At the ωB97M-V//ωB97X-D3(BJ) level, the gas-phase ion-pair formation e⁻ + tBu-amd → (CH3)2CNC(CH3)NC(CH3)3⁺ + CH3⁻ + e⁻ (parent molecule: the neutral radical of the N,N'-di-tert-butylacetamidinato ligand) (remark: not checked against measurements) shows a thermodynamic threshold energy at 0 K of 8.38 eV.
According to r2SCAN-D4//ωB97X-D3(BJ), the gas-phase dissociative electron attachment e⁻ + GeH3Ph → GeH2Ph + H⁻ (remark: not checked against measurements) has a thermodynamic threshold energy at 0 K of 2.69 eV.
According to ωB97M-V//ωB97X-D3(BJ), the gas-phase dissociative ionization e⁻ + SnPhCl3 → SnPhCl2 + Cl⁺ + 2 e⁻ (remark: not checked against measurements) has a thermodynamic threshold energy at 0 K of 16.75 eV.
According to r2SCAN-D4//ωB97X-D3(BJ), the gas-phase dissociative electron attachment e⁻ + GeH3(vinyl) → GeH2(vinyl)⁻ + H (remark: not checked against measurements) has a thermodynamic threshold energy at 0 K of 1.84 eV.
According to ωB97M-V//ωB97X-D3(BJ), the gas-phase dissociative electron attachment e⁻ + SiMe(NMe2)3 → SiMe(NMe2)2⁻ + NMe2 (remark: not checked against measurements) has a thermodynamic threshold energy at 0 K of 3.25 eV.
According to PBE0-D3(BJ)//ωB97X-D3(BJ), the gas-phase ion-pair formation e⁻ + V(O)H3 → VH3⁺ (rearranged) + O⁻ + e⁻ (remark: not checked against measurements) has a thermodynamic threshold energy at 0 K of 11.33 eV.
According to CCSD(T)//ωB97X-D3(BJ), dissociative electron ionisation of an isolated SbO(OH) molecule into SbO⁺, neutral OH and 2 outgoing electrons (remark: not checked against measurements) has a thermodynamic threshold energy at 0 K of 11.68 eV.
According to ωB97M-V//ωB97X-D3(BJ), the gas-phase dissociative electron attachment e⁻ + Ti(NMe2)2(OH) → Ti(NMe2)(OH)⁻ + NMe2 (remark: not checked against measurements) has a thermodynamic threshold energy at 0 K of 3.08 eV.
According to PBE0-D3(BJ)//ωB97X-D3(BJ), the gas-phase ion-pair formation e⁻ + Nb(NtBu)H2 → Nb(NtBu)H⁺ + H⁻ + e⁻ (remark: not checked against measurements) has a thermodynamic threshold energy at 0 K of 8.83 eV.
At the ωB97M-V//ωB97X-D3(BJ) level, the gas-phase dissociative electron attachment e⁻ + c-C4F7 → C4F6 (SMILES FC1(F)[C]C(F)(F)C1(F)F) + F⁻ (parent molecule: heptafluorocyclobutyl radical) (remark: not checked against measurements) shows a thermodynamic threshold energy at 0 K of 1.99 eV.
At the PBE0-D3(BJ)//ωB97X-D3(BJ) level, dissociative electron ionisation of an isolated Mo(OAc)3 molecule into Mo(OAc)2⁺, neutral OAc and 2 outgoing electrons (remark: not checked against measurements) shows a thermodynamic threshold energy at 0 K of 11.20 eV.
At the ωB97M-V//ωB97X-D3(BJ) level, the gas-phase dissociative electron attachment e⁻ + YCp3 → YCp2 + Cp⁻ (remark: not checked against measurements) shows a thermodynamic threshold energy at 0 K of 2.39 eV.
According to r2SCAN-D4//ωB97X-D3(BJ), the gas-phase dissociative ionization e⁻ + GaMe(tBu) → GaMe⁺ + tBu + 2 e⁻ (remark: not checked against measurements) has a thermodynamic threshold energy at 0 K of 8.65 eV.
According to r2SCAN-D4//ωB97X-D3(BJ), the gas-phase ion-pair formation e⁻ + YH(NHMe)2 → Y(NHMe)2⁺ + H⁻ + e⁻ (remark: not checked against measurements) has a thermodynamic threshold energy at 0 K of 7.48 eV.
According to B2GP-PLYP-D3(BJ)//ωB97X-D3(BJ), the gas-phase dissociative electron attachment e⁻ + Pt(allyl)2 → Pt(allyl) + allyl⁻ (remark: not checked against measurements) has a thermodynamic threshold energy at 0 K of 3.71 eV.
At the r2SCAN-D4//ωB97X-D3(BJ) level, the gas-phase dissociative electron attachment e⁻ + HfCl3(acac) → HfCl3⁻ + acac (acac: acetylacetonato) (remark: not checked against measurements) shows a thermodynamic threshold energy at 0 K of 4.40 eV.
At the r2SCAN-D4//ωB97X-D3(BJ) level, the gas-phase dissociative ionization e⁻ + SeHMe → SeMe⁺ + H + 2 e⁻ (remark: not checked against measurements) shows a thermodynamic threshold energy at 0 K of 11.93 eV.
According to B2GP-PLYP-D3(BJ)//ωB97X-D3(BJ), the gas-phase dissociative ionization e⁻ + Mo(O)Et → MoEt + O⁺ + 2 e⁻ (remark: not checked against measurements) has a thermodynamic threshold energy at 0 K of 19.92 eV.
At the CCSD(T)//ωB97X-D3(BJ) level, the formation of the WOCl3⁺/Cl⁻ ion pair in electron collisions with free WOCl4 molecules (remark: not checked against measurements; some of this molecule's thresholds have a large triples correction) shows a thermodynamic threshold energy at 0 K of 7.35 eV.
According to PBE0-D3(BJ)//ωB97X-D3(BJ), the gas-phase ion-pair formation e⁻ + ZrCl(OMe) → ZrCl⁺ + OCH3⁻ + e⁻ (remark: not checked against measurements; a ground state's spin is unsure) has a thermodynamic threshold energy at 0 K of 10.27 eV.
According to PBE0-D3(BJ)//ωB97X-D3(BJ), I⁺ fragment ion production via e⁻ + CFCl2I → CFCl2 + I⁺ + 2e⁻ in the gas phase has a thermodynamic threshold energy at 0 K of 12.14 eV.
At the PBE0-D3(BJ)//ωB97X-D3(BJ) level, the gas-phase dissociative ionization e⁻ + TaCl5(SMe2) → TaCl4(SMe2)⁺ + Cl + 2 e⁻ (remark: not checked against measurements) shows a thermodynamic threshold energy at 0 K of 10.18 eV.
At the CCSD(T)//ωB97X-D3(BJ) level, the gas-phase dissociative electron attachment e⁻ + GaMe(NH2) → Ga(NH2) + CH3⁻ (remark: not checked against measurements) shows a thermodynamic threshold energy at 0 K of 1.02 eV.
According to ωB97M-V//ωB97X-D3(BJ), the gas-phase dissociative electron attachment e⁻ + SiMe2(OH)2 → SiMe(OH)2 + CH3⁻ (remark: not checked against measurements) has a thermodynamic threshold energy at 0 K of 4.07 eV.